Calculated properties

HSE06 hybrid DFT gives a (01-12) slab of CdS (space group #160) (terminated by a half layer of S over Cd, from the bulk band edges) an E<sub>vac</sub> − E<sub>VBM</sub> of 7.21 eV. Measurements on CdS (phase not stated) find an ionisation energy of 7.26 eV (photothreshold).
r2SCAN+rVV10 with HSE06 band edges gives the point defect F<sub>Te</sub> in ordered CuGa<sub>0.5</sub>Al<sub>0.5</sub>Te<sub>2</sub> (space group #82) (growth conditions most conducive to defect formation) an energy of formation for net charge +1 with the electron chemical potential at the VBM of 2.13 eV, an energy of formation for net charge 0 with the electron chemical potential at the VBM of 2.75 eV and an energy of formation for net charge -1 with the electron chemical potential at the VBM of 3.41 eV.
DD-RSH-CAM predicts that the point defect W<sub>Si</sub> in zircon-type HfSiO<sub>4</sub> has a FWHM at 300 K of the luminescence from electron capture by a centre of charge +2 of 0.90 eV.
r2SCAN with HSE06 band edges gives interstitial Cl in Na6CdCl8 (space group Fm-3m) a number of unpaired electrons in the +1 charge state of 0.00, a number of unpaired electrons in the 0 charge state of 1 and a number of unpaired electrons in the -1 charge state of 0.00.
HSE06 hybrid DFT predicts that diffusion of interstitial S in zinc-blende AlAs (space group #216) (q=-2) has an E<sub>m</sub> (3D) of 1.43 eV.
r2SCAN+rVV10 predicts that the (01-120) surface of HgCd4Se5 (space group R3m) (ending in HgCd4Se5 over HgCd4Se5, from the bulk band edges) has an E<sub>vac</sub> − E<sub>VBM</sub> of 5.78 eV.
r2SCAN+U gives a (-111) slab of FeNbF<sub>6</sub> (space group #2) (terminated by F over 2 F) a γ<sub>surf</sub> of 0.27 J/m2.
r2SCAN meta-GGA gives a (110) slab of AgGeTaO<sub>5</sub> (space group #15) (terminated by O over AgGe) an onset of empty surface states below the bulk CB edge of 0.13 eV and a direction-averaged surface stress (tensile positive) of -0.8 N/m.
HSE06 hybrid DFT gives P vacancy in Sr2ZnSbP (space group P21/m) (remark: further charges may be stable) a charge-state transition level (+1/0) referenced to the VBM of 0.96 eV and a charge-state transition level (+1/0) under the CBM of 0.03 eV.
r2SCAN with HSE06 band edges gives the point defect Mg<sub>Sc</sub> in B-type Sc<sub>2</sub>O<sub>3</sub> (space group #12) (on the 4i (0.47, 0, 0.18) site) a charge-state transition level (0/−1) referenced to the VBM of 0.81 eV and a charge-state transition level (0/−1) under the CBM of 4.42 eV.
HSE06 hybrid DFT gives the point defect N<sub>S</sub> in MgS (space group #160) (position 3a, x/a = 0, y/b = 0, z/c = 0.08) a charge-state transition level (+3/+2) referenced to the VBM of 0.41 eV, a charge-state transition level (+3/+2) under the CBM of 4.13 eV, a charge-state transition level (0/−1) referenced to the VBM of 1.33 eV and a charge-state transition level (0/−1) under the CBM of 3.20 eV.
r2SCAN meta-GGA predicts that a (110) slab of AgInW<sub>2</sub>O<sub>8</sub> (space group #13) (terminated by O over O, WO, In and O) has a direction-averaged surface stress (tensile positive) of 0.8 N/m.